optB88-vdW run on SiI₄/C54-TiSi₂(001) adsorption system with a bare substrate, undissociated, 0.64 molecules/nm² (remark: partly dissociated, with a bond stretched by over 18%; the thin slab distorts; the surface is metastable, as it has a lower form; at best metastable, as a reacted form is lower in r2SCAN+rVV10; a bond of the surface opens) finished: shortest bond from adsorbate I to surface Ti = 2.75 Å